{"formula": "monoclinic HfO2", "sg": "P21/c", "case": "F on O's site next to interstitial H, charge +1, spin 1/2, on the O site with 3 Hf at a mean 2.08 Å, about C1 symmetry, nucleus: O with 4 Hf at 2.12 to 2.29 Å, 2.13 Å from the atom with the most spin", "xc": "HSE06", "remark": "this charge is never the stable one; the sign means little, as η is near 1", "¹⁷O quadrupole coupling constant [MHz]": 0.39, "ηQ": 1}